{"formula": "Ca3BN3", "sg": "P4/mmm", "case": "(1 1 0) facet, 12.5 Å film", "xc": "DFT-PBE", "ionization energy [eV]": 2.27}
{"formula": "RhCuAl4", "sg": "I422", "case": "(1 0 0) facet, 12.0 Å film", "xc": "revPBE", "remark": "doubtful: it includes the strain energy of another functional's geometry", "surface energy γ [J m⁻²]": 1.43}
{"formula": "TiMo", "case": "(001)-oriented film, about 10 Å thick ({211} on the underlying cubic axes), with Al for the outermost Ti", "xc": "DFT-PBEsol", "work function φ [eV]": 4.47}
{"formula": "Ti2GeSi3", "sg": "C2", "case": "(1 0 0) facet, 6.3 Å film", "xc": "DFT-PBEsol", "mean nearest-neighbour distance [Å]": 2.542, "slab thickness between the outermost nuclei [Å]": 4.438, "shortest interatomic distance d_min [Å]": 2.506}
{"formula": "HfZr2TiO8", "sg": "Pm", "case": "Si substituting for Ti, 1 in 4", "xc": "DFT-PBE", "substitutional energy [eV]": 1.45}
{"formula": "defect chalcopyrite zinc thiogallate", "xc": "DFT-PBEsol", "a [Å]": 5.272, "unit-cell edge length c [Å]": 10.39, "lab value": "a = 5.274, c = 10.44 Å (defect chalcopyrite, 298 K, structure assignment uncertain)"}
{"formula": "Ni2GeSi", "sg": "Pmc21", "case": "(0 1 0) facet, 17.2 Å film", "xc": "DFT-PBE", "surface energy γ [J m⁻²]": 1.89}
{"formula": "zinc-blende GaBi", "sg": "F-43m", "case": "(110) surface, 9.1 Å film", "xc": "WC", "surface energy γ [J m⁻²]": 0.42}
{"formula": "hafnium mononitride", "sg": "P63mc", "case": "(11-20) facet, 6.9 Å film", "xc": "rev-vdW-DF2", "DOS within ~0.2 eV of EF [states/eV per atom]": 0.442}
{"formula": "niobia", "sg": "Pmmn", "case": "(0 1 0) facet, 12.9 Å film", "xc": "DFT-PBEsol", "conduction band minimum below the vacuum level [eV]": 4.63, "lab value": "Nb2O5 (phase not stated): electron affinity 4.33 eV"}
{"formula": "NbCo2", "sg": "Fd-3m", "case": "neutral vacant Co site, 24-atom cell, Co-rich", "xc": "DFT-PBEsol", "E_f [eV]": 2.28}
{"formula": "PdPt3As8", "sg": "R-3", "xc": "DFT-r2SCAN", "DOS within ~0.4 eV of EF [states/eV per atom]": 0.087, "ΔE_mix vs. Pa-3 PtAs2 and Pa-3 PdAs2 [meV/atom]": 0.750}